DFT results

DFT (r2SCAN) gives Ni<sub>3</sub>AlSi<sub>2</sub> (P-3m1) a cell volume per atom of 11.1 Å3/atom.
DFT (r2SCAN) predicts that Na<sub>2</sub>AgAsO<sub>4</sub> (Pmn2<sub>1</sub>) has a cell volume per atom of 14.8 Å3/atom.
DFT (r2SCAN) predicts that Ce4N2Se3 (C2/c) has a cell volume per atom of 24.3 Å3/atom.
DFT (r2SCAN) predicts that Zr3Te (P4/mmm) has a cell volume per atom of 22.5 Å3/atom.
DFT (r2SCAN) gives Ba3CaAm2O9 (P-3m1) a cell volume per atom of 16.3 Å3/atom.
DFT (r2SCAN) predicts that AgIn<sub>3</sub>Sn (Fmmm) has a cell volume per atom of 25.4 Å3/atom.
DFT (r2SCAN) gives Ta<sub>10</sub>Ge<sub>6</sub>C (P-31m) a cell volume per atom of 15.7 Å3/atom.
DFT (r2SCAN) predicts that Ca<sub>2</sub>CuGa<sub>6</sub> (P-3m1) has a cell volume per atom of 18.8 Å3/atom.